r2SCAN run on ordered Sn₀.₅Si₃.₅Ge₃C (space group R3m) finished: lattice parameter along the a axis = 3.785 angstrom, length of lattice vector c = 74.36 angstrom, density ρ = 4.186 g/cm3, mean nearest-neighbour distance = 2.225 angstrom, shortest Ge–neighbor distance in the first coordination shell = 2.344 angstrom, d_max from Ge to its first coordination shell = 2.642 angstrom
PBEsol run on Zn₂SrCs₂S₄ (space group C2/m) finished: lattice parameter along the a axis = 15.74 angstrom, b lattice parameter = 4.069 angstrom, length of lattice vector c = 8.093 angstrom, density ρ = 4.175 g/cm3, mean nearest-neighbour distance = 2.631 angstrom, lattice angle β of the conventional cell = 110.0 °
r2SCAN run on Cu8Ge (space group I4/mmm) finished: formation energy = 0.00 eV atom⁻¹
SevenNet-0 (machine-learned potential) run on Al₅Ni₄Co (space group P3m1), at 2 GPa finished: atomic volume = 12.9 Å³/atom
AM05 run on CsK2MnSe4 (space group I-42m), spins 120° spiral finished: largest on-site spin moment = 1.837 Bohr magnetons, energy relative to the ferromagnetically initialized state = -4.038 meV per Mn atom
PBE0-1/3 run on ordered CdS₀.₂₅Se₀.₅Te₀.₂₅ (space group P-4m2), +1% uniaxial strain along [001], other dimensions held finished: calculated band-gap energy = 2.55 eV
r2SCAN run on Al₆Cr₆Mn (space group Immm), on the lattice of MnCr6Ga6 (remark: doubtful) finished: magnetic moment per atom = 0.34 μ_B/atom
r2SCAN run on Cu₈Zr (space group I4/mmm), on the lattice of ZrPt8 finished: mean nearest-neighbour distance = 2.707 angstrom, average Cu-site bond length (12 nearest neighbors) = 2.807 angstrom